Calculated properties

* a-InGaZnO4 terminated by OH at an areal density of 6.9 nm⁻², band of the O-H stretch of OH bonded to Ga and In (one mode per cell) at the reacting site before the step O-SiH2(NEt2)* + H2O → O-SiH2(OH)* + HNEt2 (earlier: SiH2(NEt2)2 binds at O-H and loses NEt2 as HNEt2), 1.2 nm² per periodic cell: r²SCAN+rVV10 (remark: such values missed their lab check in r2SCAN+rVV10; one small patch, and a learned potential made the glass) vibrational frequency in the harmonic approximation 3811 cm^-1, fundamental frequency in the Morse oscillator model 3624 cm^-1, harmonic band position after H → D exchange 2775 cm^-1